orthorhombic Ni2Si (dinickel silicide) in Pnma, hydrogen displaced off-center from the nickel lattice site, Ni 4c site with nearest-neighbor Si at 2.29 Å by r2SCAN meta-GGA (remark: not checked against measurements) → relative formation energy of H (most stable site = 0) under extreme Ni-rich conditions, at which a native defect forms at no energy cost 1.58 eV, relative formation energy of H (most stable site = 0) under extreme Si-rich conditions, at which a native defect forms at no energy cost 0.06 eV, defect formation energy relative to the lowest-energy H site, with chemical potentials halfway between their extremes 0.29 eV